* SnGe13 [#44], neutral Ge self-interstitial (Ge_i), 28-site supercell, μ_Sn at the Sn-rich limit: MACE-MPA-0 (machine-learned potential) formation energy 2.44 eV